Computed values

Task: estimate the optB86b-vdW result for a SnS2/CuBiP2S6 heterostructure (monolayer on polar monolayer) (√3×√3 on 1×1 cells, rotated by 30°, the polar layer strained to fit, the polar layer's dipole towards SnS2, which lies on its side with the Cu) (remark: not checked against measurements).
Answer: conduction band offset (SnS2's edge minus the polar layer's) -1.316 eV and conduction band edge of SnS2 relative to the vacuum below the polar layer -5.599 eV